DFT results

compound, symmetry, system, method, "c-axis phonon thermal conductivity κ_ph at T = 110 K (Boltzmann transport equation, r²SCAN meta-GGA) [W/(m K)]"
orthorhombic RuGa2, Fddd, temperature: 110, r²SCAN, 30.38